Compound  Symmetry  Theory  ΔE_f [eV per atom]
CoNiCu  I4mm  hybrid DFT (HSE06)  0.0
Cs2Na2HgP2  R-3m  r²SCAN+D3(BJ)  -0.4
Ge4SSe3  Pmmm  DFT-PBEsol  -0.2
BaCdBiH  P3m1  DFT (LDA)  -0.6